DFT results

heavily doped InP (F-43m) with 3.12% substitution of P by As ([As] = 6.1×10²⁰ cm⁻³), periodic doping, neutral charge state, lattice vectors held at pristine r2SCAN+rVV10 values, SOC off by TASK on r2SCAN geometries (remark: the same calculation in HSE06 missed its lab check) => calculated Eg(doped) − Eg(undoped), taken between host-like band edges -0.020 eV
2H-MoS2 (P63/mmc) with C on 2.08% of the S sites (7.7×10²⁰ cm⁻³), bulk layered crystal, periodic array of neutral dopants, at the undoped r2SCAN+rVV10 lattice, no spin-orbit coupling by HSE06 on r2SCAN+rVV10 geometries (remark: not checked against measurements; other states lie between the host-like edges) => calculated Eg(doped) − Eg(undoped), taken between host-like band edges 0.246 eV, calculated Eg between filled and empty bands (doped supercell, sampled k-points) 1.001 eV
W_Sn-doped Zn2SnO4 (P4122) at 12.5% site fraction, 1.5×10²¹ W/cm³, periodic dopants in the neutral charge state, lattice vectors of the r2SCAN-relaxed undoped host, spin-orbit effects omitted by r2SCAN meta-GGA (remark: the same calculation in HSE06 missed its lab check; dopant states pin the Fermi level, so the carrier count is an estimate) => calculated Eg(doped) − Eg(undoped), taken between host-like band edges 0.139 eV
Ge (Fd-3m) doped with 1.56 at.% substitutional Be (6.8×10²⁰ cm⁻³), neutral dopants in a periodic supercell, undoped r2SCAN lattice parameters, without SOC, CBM taken at L by HSE06 on r2SCAN geometries (remark: this method missed its lab check; the band edge that is followed isn't the host's outermost in this method) => calculated Eg(doped) − Eg(undoped), taken between host-like band edges -0.090 eV
GaP (space group F-43m) doped with Mg to 1.5×10²¹ cm⁻³ (6.25% substitution of Ga), periodic dopants in the neutral charge state, lattice vectors of the r2SCAN-relaxed undoped host, spin-orbit effects omitted by HSE06 on r2SCAN geometries (remark: this method missed its lab check) => calculated Eg(doped) − Eg(undoped), taken between host-like band edges -0.017 eV
heavily doped AlP (F-43m) with 1.56% substitution of Al by Si ([Si] = 3.8×10²⁰ cm⁻³), periodic dopants in the neutral charge state, lattice vectors of the r2SCAN-relaxed undoped host, spin-orbit effects omitted by HSE06 on r2SCAN geometries (remark: this method missed its lab check) => calculated Eg(doped) − Eg(undoped), taken between host-like band edges -0.040 eV
R3m phase of InGaZnO4 with lanthanum impurities occupying 6.25% of the zinc lattice sites (7.7×10²⁰ per cm³), layered Ga/Zn ordering, periodically repeated neutral impurities, r2SCAN lattice of the pure host crystal, spin-orbit coupling not included by TASK on r2SCAN geometries (remark: the same calculation in HSE06 missed its lab check) => calculated Eg(doped) − Eg(undoped), taken between host-like band edges 0.077 eV
α-Ga2O3 (R-3c) doped with Hf on 6.25% of the Ga sites (2.6×10²¹ cm⁻³), periodic dopants in the neutral charge state, lattice vectors of the r2SCAN-relaxed undoped host, spin-orbit effects omitted by HSE06 on r2SCAN geometries (remark: this method missed its lab check) => calculated Eg(doped) − Eg(undoped), taken between host-like band edges 0.022 eV